First-principles data

DFT-LDA gives In$_{2}$Al$_{2}$SbAs$_{3}$ (space group P-4m2, no. 115) (remark: without LO-TO splitting) an ω$_{max}$(Γ) of 354 cm⁻¹.
HISS+SOC gives Ta$_{3}$NbW$_{4}$ (space group Cmmm, no. 65) a calculated bandgap energy of 0.00 eV.